DFT results

germanium-I, vacancy-C pair (V_Ge–C_Ge), at the measured lattice, charge -1, spin 1/2, about Cs symmetry, nucleus: Ge with 4 Ge at 2.44 to 2.46 Å, 5.8 Å from the atom with the most spin, mean of 2 alike by HSE06 (remark: sensitive to the k-mesh; the isotropic part lacks core polarization) => ⁷³Ge isotropic HF parameter a -2.36 MHz, anisotropic ⁷³Ge hyperfine coupling constant b (A∥ = a + 2b) -1.01 MHz